First-principles data

Within GGA-PBE, RuCoGa2 (P4/mmm) is found to have an elastic constant C$_{13}$ of 146.7 GPa, an elastic constant C$_{33}$ of 292.1 GPa, an elastic constant C$_{44}$ of 99.33 GPa, a ν$_{VRH}$ of 0.303, a longitudinal sound velocity v$_{l}$ (polycrystalline) of 5.671 km s⁻¹ and a transverse sound velocity v$_{t}$ of the polycrystalline aggregate of 3.016 km s⁻¹.

CaCdC2O6 (R-3) was studied in GGA-PBEsol, where its elastic constant C$_{13}$ equals 68.08 GPa, its elastic constant C$_{33}$ equals 92.43 GPa, its elastic constant C$_{44}$ equals 35.26 GPa, its ν$_{VRH}$ equals 0.337, its longitudinal sound velocity v$_{l}$ (polycrystalline) equals 5.942 km s⁻¹ and its transverse sound velocity v$_{t}$ of the polycrystalline aggregate equals 2.944 km s⁻¹.